DFT results

At the HSE06-D3(BJ)//r²SCAN+rVV10 level, the reaction Cl* + H* → HCl(g) (recombinative desorption) with one atom from each of two neighbouring top atoms that aren't dimerised (GeH-Cl and GeH-H) on otherwise H-covered Ge(001)-2×1, strained by −3.0% in its plane (2.41 nm² cell) (remark: not checked against measurements) shows an E_rxn to fully separated products of 0.53 eV, a reaction energy with products still adsorbed of 0.34 eV and an E_des (product) of 0.19 eV. At the harmonic transition-state theory on optB88-vdW//rev-vdW-DF2 level, the reaction AlH(Me-amd)* → Al(Me-amd)* + H* on Ir(111) (Me-amd: N,N'-dimethylacetamidinate) (remark: the same calculation in rev-vdW-DF2 missed its lab check on barriers; a bond is so stretched that an adsorbate may be little more than its pieces) shows a log10 of the rate constant of the forward reaction in s⁻¹ at 200 °C of 11.5, a log10 of the rate constant of the forward reaction in s⁻¹ at 300 °C of 11.8 and a log10 of the rate constant of the forward reaction in s⁻¹ at 400 °C of 12.1. According to HSE06 ΔSCF, an O atom (bonded to 3 Si at 1.75 to 1.78 Å; 1.8 Å from the defect's centre; 4.0 Å into the amorphous SiO2 from the interface at the Si face (0001) of 4H-SiC) at a Si dangling bond (backed by three O) (charge +1; 4.3 Å into the amorphous SiO2 from the interface at the Si face (0001) of 4H-SiC) in a stack of SiO2/4H-SiC (polar faces) (remark: atoms' shifts narrowly missed their lab check; one small model of the interface) has an O 1s chemical shift relative to the same atom in the absence of the defect of 2.89 eV. According to HSE06 (relaxed in HSE06), one N atom replacing one O atom in a-InGaZnO4 cooled at a rate of 270 K ps⁻¹ (at an O site originally bonded to Ga at 1.83 Å, Zn at 2.02 Å, In at 2.14 Å, In at 2.21 Å, Fermi level at the conduction band minimum, against ½N2 and ½O2) (remark: a learned potential made the glass; not checked against measurements, and a related check on crystals missed; one site in one model) has a formation energy of the defect in the +1 charge state of 6.28 eV, a formation energy of the defect in the 0 charge state of 5.05 eV and a formation energy of the defect in the -1 charge state of 3.79 eV. According to HSE06 (relaxed in HSE06), interstitial oxygen in amorphous indium zinc oxide (In:Zn = 5:1) (at a site where it rests at charge 0 as a peroxide ion, with O bonded to In at 2.24 Å, In at 2.26 Å, In at 2.48 Å, and O bonded to Zn at 1.99 Å, In at 2.16 Å, In at 2.47 Å) (remark: a learned potential made the glass; not checked against measurements, and a related check on crystals missed; the RPA puts such levels lower in energy; one site in one model) has a charge-state transition level (0/2-) under the CBM of 0.60 eV. According to HSE06 hybrid DFT, an O vacancy near the interface between monoclinic HfO2(001) and amorphous SiO2, HfO2 on top (5.9 Å into the monoclinic HfO2 from interface 2, at a site bonded to 3 Hf) (remark: one site in one model) has a net magnetic moment (spin only) in charge state +2 of 0.00 μB and a closest Hf–Hf distance across the vacancy at charge +2 of 3.66 Å. According to r²SCAN ΔSCF on r²SCAN+rVV10 geometries, a C atom (in C12H16HfN; bonded to 3 H and C; one of 2 alike) of the adsorbed product of the step O-Hf(MeCp)2(OMe)* + NH3 → O-Hf(MeCp)2(NH2)* + MeOH (earlier: Hf(MeCp)2Me(OMe) binds at O-H and loses Me as CH4) on α-cristobalite SiO2 (101) with silanol number αOH = 4.9 nm⁻² (single silanols) (coverage 0.61 per nm²) (remark: not checked against measurements; the product may have lower forms) has a core-level C 1s binding-energy shift (relative to C bonded to 3 H and C in gaseous Hf(MeCp)2Me(OMe)) of 0.35 eV, an initial-state part of the C 1s shift (relative to C bonded to 3 H and C in gaseous Hf(MeCp)2Me(OMe)) of 0.85 eV and a final-state (screening) part of the C 1s shift (relative to C bonded to 3 H and C in gaseous Hf(MeCp)2Me(OMe)) of -0.50 eV. According to r2SCAN meta-GGA, P42/nmc tetragonal Hf0.5Zr0.5O2 containing 6.25% germanium on the metal sites (clamped to the polar phase's (001) plane at +1% biaxial strain, in its own lowest orientation, one quasi-random Hf15Zr15Ge2O64 cell) (remark: not checked against measurements; the tetragonal cell is distorted, and is tetragonal only on average) has a shortest pseudocubic lattice parameter of 5.055 Å, a second-longest pseudocubic lattice parameter of 5.079 Å and a long-axis lattice parameter of the pseudocubic cell of 5.355 Å. At the scalar-relativistic ωB97M-V level, an isolated pair of neutral C and O atoms (lowest electronic state found, classical scattering by the repulsive part of the potential, by centre-of-mass energy) (remark: not checked against measurements) shows a transport cross section at 100 eV of 1.10 Å², a transport cross section at 300 eV of 0.623 Å², a transport cross section at 1000 eV of 0.230 Å² and a transport cross section at 3000 eV of 0.0758 Å². According to transition-state theory on r²SCAN-D4//ωB97M-V, the gas-phase reaction Ir(iPr-amd)(chd) + NH3 → Ir(NH2)(chd) + HiPr-amd (chd: 1,3-cyclohexadiene, iPr-amd: N,N'-diisopropylacetamidinato) (remark: not checked against measurements; the saddle lies below the separated products; the barrier from the reactants' complex may be much higher) has a decadic logarithm of the rate per molecule (s⁻¹) at T = 200 °C with 100 Pa of the co-reactant of -1.8, a decadic logarithm of the rate per molecule (s⁻¹) at T = 300 °C with 100 Pa of the co-reactant of -1.2 and a decadic logarithm of the rate per molecule (s⁻¹) at T = 400 °C with 100 Pa of the co-reactant of -0.8. At the r2SCAN meta-GGA level, alpha-ZrSi (Pnma, orthorhombic) (r2SCAN structure, axes b < c < a) shows a ρλ along the a axis at constant λ of 30.7 ×10⁻¹⁶ Ω m², a (ρ₀λ)_b, constant mean free path of 30.2 ×10⁻¹⁶ Ω m², a ρλ along the c axis at constant λ of 31.9 ×10⁻¹⁶ Ω m² and a ρ·λ (constant-MFP model, with ρ taken as 3/Tr σ) of 30.9 ×10⁻¹⁶ Ω m². At the rev-vdW-DF2 level, an adlayer of OH on Si-terminated MnP-type RhSi(011) (axes b < a < c) (1.58 nm² cell) shows a φ (coverage 0.6 nm⁻²) of 4.88 eV, a mean net charge per adsorbate from Bader analysis, coverage 0.6 per nm² of -0.80 e, a φ (coverage 2.5 nm⁻²) of 4.91 eV, a mean net charge per adsorbate from Bader analysis, coverage 2.5 per nm² of -0.80 e, a φ (coverage 5.1 nm⁻²) of 4.93 eV and a mean net charge per adsorbate from Bader analysis, coverage 5.1 per nm² of -0.80 e. At the r²SCAN+rVV10 level, a shorted FeCAP made of (001)-oriented Pca21 Hf0.5Zr0.5O2 and (111)-oriented, titanium-terminated TiN electrodes (8 cation planes thick, ordered alloy, rock-salt TiN strained to fit the film, abrupt single-domain model, polarization counted from cubic fluorite, polarized from bottom to top, with one O vacancy between cation planes 7 and 8 from the bottom, on a site that is threefold in the bulk, one per 79 Å², neutral cell, planes counted from the interface that the polarization points away from) (remark: not checked against measurements; the film became distorted at an interface) shows an out-of-plane polar cation–anion displacement in cation layer 2 of 0.26 Å, an out-of-plane polar cation–anion displacement in cation layer 3 of 0.27 Å, an out-of-plane polar cation–anion displacement in cation layer 4 of 0.27 Å, an out-of-plane polar cation–anion displacement in cation layer 5 of 0.27 Å, an out-of-plane polar cation–anion displacement in cation layer 6 of 0.27 Å and an out-of-plane polar cation–anion displacement in cation layer 7 of 0.21 Å. At the ωB97M-V//ωB97X-D3(BJ) level, the gas-phase dissociative electron attachment e⁻ + triaz → (CH3)2CHNNN + iPr⁻ (parent molecule: the neutral radical of the 1,3-diisopropyltriazenido ligand) (remark: not checked against measurements) shows a thermodynamic threshold (T = 0 K) of 0.99 eV. According to r²SCAN+rVV10, the removal of one surface atom as GaF3(g) on rearranged form of bare β-Ga2O3(010), after adsorbing 15.3 HF per nm² (1.37 nm² cell) (remark: not checked against measurements; a rebuilt layer, which a real surface needn't reach; an upper bound) has a minimum removal energy over the sites sampled, any ligands coming from the surface of 3.01 eV. According to harmonic transition-state theory on RPBE//rev-vdW-DF2, the reaction Al(N(CH3)2)2* + TiBr4* → Al(N(CH3)2)2Br* + TiBr3* on Al-terminated γ-TiAl(110) (remark: may include the slab's own magnetism; the program warned about an electronic state; close to its periodic image, so may depend on the cell's size) has a lg(k_rev/s⁻¹) at 300 °C, site-normalised, unit coverages of 8.6. At the rev-vdW-DF2 level, Cl/NiAl(110) (Al–Ni-terminated surface) (1.4 Cl atoms/nm², most stable site) (remark: this method missed its lab check on pure metals) shows an adsorption energy (Cl taken from gaseous HCl minus ½ H2, negative if exothermic) of -1.08 eV. At the transition-state theory on rev-vdW-DF2//r²SCAN+rVV10 level, tricarbonyl(trimethylenemethane)ruthenium adsorbed on a full inhibitor layer of ethanol (bound by EtOH → C2H5O* + ½ H2; 5.7 per nm²), less one molecule per cell, on clean (0001) surface of ruthenium (1.57 nm² cell, gas at 10 Pa) (remark: not checked against measurements; it binds more strongly between the inhibitors; with estimated vibrations) shows a log10 of the equilibrium fractional coverage of the molecular (non-dissociated) precursor state at 250 °C, ignoring its reactions of -11.3. At the r2SCAN meta-GGA level, an In atom (bonded to 5 O; 3.87 Å from the defect) at an O vacancy holding one H (charge -1; as H on metal; the missing O was bonded to 2 In and 2 Ga; nearest metals Ga at 1.8 Å, Ga at 2.2 Å, In at 2.3 Å, In at 2.3 Å and Ga at 3.4 Å) in a-InGaZnO (In:Ga:Zn = 4:1:1) (remark: not checked against measurements; a learned potential made the glass; the structure isn't a minimum in HSE06; it may ionize in a larger cell; metals trap two of the electrons, and in HSE06 such forms are almost never as stable as charge +1; without the cell's charged background, about 0.2 eV higher per unit of positive charge; with the core hole its sign may differ) shows an In 1s binding energy shift without final-state effects, relative to the In average in the defect-free film of -0.01 eV and a change in the atom's initial-state In 1s binding energy on introducing the defect of 0.02 eV. At the HSE06 + transition-state theory with r²SCAN prefactors level, V_O in a-In-Zn-O (In:Zn = 1:5) (150-atom sample no. 1) (remark: a learned potential made the glass; not checked against measurements; corrected for the glass's own relaxation) shows a lg(D / cm² s⁻¹) at 100 °C, Fermi level at EC, with trapping at charge 0 of -16.2, a lg(D / cm² s⁻¹) at 200 °C, Fermi level at EC, with trapping at charge 0 of -13.0, a lg(D / cm² s⁻¹) at 300 °C, Fermi level at EC, with trapping at charge 0 of -10.8 and a lg(D / cm² s⁻¹) at 400 °C, Fermi level at EC, with trapping at charge 0 of -9.2. At the HSE06 on r²SCAN geometries level, a Zn atom (bonded to 3 O; to 4 O without the defect; 2.80 Å from the defect) at interstitial H (charge -1; as a hydroxyl; nearest metals In at 2.5 Å, In at 2.7 Å, Zn at 2.8 Å, Zn at 2.8 Å and In at 2.9 Å) in a-InGaZnO (In:Ga:Zn = 2:1:1) (remark: such values missed their lab check; a learned potential made the glass; the structure isn't a minimum in HSE06; metals trap two of the electrons, and in HSE06 such forms are almost never as stable as charge +1; includes a lasting rearrangement of the glass) shows a ⁶⁷Zn NQCC (C_Q) of 15.3 MHz. At the r²SCAN+rVV10 level, Hf(NMe2)4 adsorbed on GaN(0001), with NH2 on three in four of the top Ga atoms and NH3 on the rest (coverage 0.95 per nm², intact) (remark: the slab has an unscreened polarization field) shows a shortest adsorbate-surface H···H contact (non-bonded) of 2.06 Å and a maximum change in Hf–N bond length upon adsorption of 0.026 Å. According to RPBE//rev-vdW-DF2, a layer of adsorbed CO on aluminum-terminated Al3Ta (110) (1.4 nm² cell) (remark: not checked against measurements; at best metastable in rev-vdW-DF2) has an average E_ads at 13.6 adsorbates/nm², negative for exothermic adsorption of -0.06 eV. At the CCSD(T)//ωB97X-D3(BJ) level, the gas-phase ion-pair formation e⁻ + SnH3(iPr) → SnH3⁻ + iPr⁺ + e⁻ (remark: not checked against measurements) shows a thermodynamic threshold (T = 0 K) of 8.17 eV. At the scalar-relativistic LDA level, a neutral Rb atom interacting with a neutral Cd atom in vacuum (lowest electronic state found, relative to the separate atoms) (remark: not checked against measurements) shows a V(r = 0.7 Å) of 887.6 eV, a V(r = 0.8 Å) of 541.0 eV, a V(r = 0.9 Å) of 330.4 eV, a V(r = 1 Å) of 206.9 eV, a V(r = 1.1 Å) of 133.7 eV and a V(r = 1.2 Å) of 88.76 eV. According to rev-vdW-DF2, the step Rh(c-CCHCHCHCH)(CO)2(ad) → Rh(CO)2(ad) + c-CCHCHCHCH(ad) at the Al/Rh-terminated (110) face of RhAl (remark: the barrier may be too low, as DFT didn't follow the whole path) has a breaking Rh-C bond distance at the TS of 3.01 Å, a ν‡ (magnitude of the imaginary frequency, fixed slab) of 97 cm-1, a net Bader charge on the adsorbate in the activated complex of -1.74 e and a ZPE correction to the forward barrier of -0.02 eV. At the ωB97M-V//r²SCAN+rVV10 level, benzaldehyde adsorbed on hydroxylated monoclinic HfO2(-111), with 2.3 terminal OH and 2.3 bridging OH per nm² (coverage 0.76 per nm², intact) (remark: not checked against measurements) shows an adsorption energy E_ads (negative = exothermic) of -1.49 eV. According to PBE0-D3(BJ)/SMD//B3LYP-D4 with 12 explicit outer waters, the aqueous hydrolysis step [Si(C3H2O4)(OH)3]⁻ + H2O → [Si(C3H2O4)(OH)4]²⁻ + H⁺ (ligand, in any protonation state: malonate) (remark: the same calculation in ωB97M-V/SMD missed its lab check; the method's mean absolute error on like measurements is 2.2 log units; a species often fell apart among outer waters) has a pK_a at 25 °C of 8.9. At the ωB97M-V/C-PCM//B3LYP-D4 with no outer waters level, the aqueous half-reaction [MnO3(OH)] + H⁺ + e⁻ ⇌ [MnO2(OH)2] (remark: the same calculation in ωB97M-V/SMD missed its lab check) shows a standard reduction potential on the SHE scale of 2.00 V. According to r²SCAN+rVV10//rev-vdW-DF2, surface decomposition of CH3CHCHC* to CH2CHCHC* + H* on the Si termination of NbSi2(10-12) (remark: the same calculation in rev-vdW-DF2 missed its lab check) has an energy barrier for the surface reaction from the adsorbed initial state of 1.40 eV. At the PBE0-D3(BJ)/SMD//B3LYP-D4 level, cleavage of the Si–O bond in Si(CH3)2(OH)-OH, a molecular model of low-k organosilicate glass, by aqueous H3PO4 (3 further explicit waters, etchant at 1 mol/L, direct path with no adduct) (remark: this method missed its lab check) shows a Gibbs energy of activation at 25 °C taken as the largest increase from the reactants or any preceding minimum of 89.8 kJ mol⁻¹ and a per-bond log10 TST rate (rate in s⁻¹) for 1 M etchant at T = 25 °C of -2.9. According to transition-state theory on HSE06-D3(BJ)//r²SCAN+rVV10, the reaction N-H* + Ru(cymene)(chd) → N-Ru(cymene)(chd·H)* (Ru(cymene)(chd) = (1,3-cyclohexadiene)(p-cymene)ruthenium) on AlN(0001) with θ(NH2) = 0.75 and θ(NH3) = 0.25 per top-layer Al atom (1.00 nm² cell, gas at 10 Pa) (remark: r2SCAN+rVV10 missed its lab check on sticking probabilities; a higher saddle may lie on the way; a lower path may exist; crowded by its periodic images; includes a surface proton's move; the polar slab has an unscreened field) has a common logarithm of the rate coefficient for the reverse process (per second) at 250 °C of 6.0.